DFT results

the second transition state in the aqueous cleavage of the Si-N bond of Si(OH)3-NH2 (a cluster model of silicon nitride) by acid hydrolysis with H3O⁺, no further explicit waters, etchant at 1 mol/L, associative path; at this point: Si-N breaks and H transfer | B3LYP-D4/C-PCM | d(Si–N) for the bond to the leaving group 2.931 angstrom | absolute value of the imaginary frequency 193 cm⁻¹
the reactant complex of the gas-phase reaction Si(CH3)2(N(CH3)2)2 + Si(O)(OSiH3)2 → Si(CH3)2(N(CH3)2)(OSi(OSiH3)2(N(CH3)2)), singlet; second reactant: a molecular model of a silanone, which is an Si=O; surface modeled: silica | ωB97X-D3(BJ) | Si–N separation for the bond that undergoes scission in the reaction 1.87 angstrom | Mayer bond order (MBO) of the Si–N bond cleaved during the reaction 0.71 | Si–O distance (bond formed in the reaction) 3.17 angstrom | Si-O Mayer bond order (bond formed by the reaction) 0.06 | Si–N distance (bond formed in the reaction) 1.88 angstrom | Si-N Mayer bond order (bond formed by the reaction) 0.71
second intermediate in the aqueous cleavage of the Si-N bond of SiF3-NH2 (a cluster model of silicon nitride) by F⁻, 3 further explicit waters, etchant at 1 mol/L, associative path; at this point: adduct | B3LYP-D4/C-PCM | d(Si–N) for the bond to the leaving group 1.810 angstrom | interatomic distance between Si and O in the new bond 1.988 angstrom | ∠(new ligand–central atom–leaving group) 89 deg
second transition state in the aqueous cleavage of the Si-N bond of SiF3-N(SiH3)2 (a cluster model of silicon nitride) by OH⁻ with N(CH3)4⁺, 3 further explicit waters, etchant at 1 mol/L, its parts already together, associative path; at this point: Si-N breaks and 2 H transfers | B3LYP-D4/C-PCM | d(Si–N) for the bond to the leaving group 1.973 angstrom | absolute value of the imaginary frequency 634 cm⁻¹